First-principles data

1. CHf5N5Zr (space group P3m1, No. 156), at 8 gigapascals: DFT-PBE density of states within about 0.4 eV of the Fermi energy 0.278 states/eV per atom
2. Nb2Ru5Ta2Ti (space group P4/mmm, No. 123), ε_biax = -1.5% in the (001) plane: DFT-PBE density of states within about 0.2 eV of the Fermi energy 0.881 states/eV per atom, energy relative to the unstrained structure 8.283 meV/atom, mean in-plane stress (negative in compression) -5.435 GPa